WC run on orthorhombic Ba3GeS3O2 (Cmm2) (remark: doubtful: it includes the strain energy of another functional's geometry) finished: mixing energy relative to Ba3GeO5 and Ba3GeS5 in the P-43m structure = 8.214 meV per atom
hybrid DFT (HSE06) run on rhombohedral Ba3GeS2O3 (R3m) (remark: doubtful: it includes the strain energy of another functional's geometry) finished: mixing energy relative to Ba3GeO5 and Ba3GeS5 in the P-43m structure = 26.59 meV per atom
r²SCAN+D3(BJ) run on Ba3GeS4O (R3m) (remark: doubtful: it includes the strain energy of another functional's geometry) finished: mixing energy relative to Ba3GeO5 and Ba3GeS5 in the P-43m structure = -15.05 meV per atom